Computed values

With DFT (r2SCAN), we obtain for VFePdPt (I-4m2) a mean atomic volume of 14.1 Å^3/atom.

Calculations on BiPdNp (#216) with r2SCAN+rVV10 yield a mean atomic volume of 25.8 Å^3/atom.